{"formula": "reduced-density amorphous InGaZnO4 (ρ = 5.24 g cm⁻³)", "case": "O atom (bonded to 1 In and 2 Ga at 1.81 to 2.10 Å), sample 7, generated by quenching, no defect introduced", "xc": "HSE06 on r2SCAN geometries", "remark": "such values missed their lab check; a learned potential made the glass", "¹⁷O quadrupole coupling C_Q (eQV_zz/h) [MHz]": 4.78}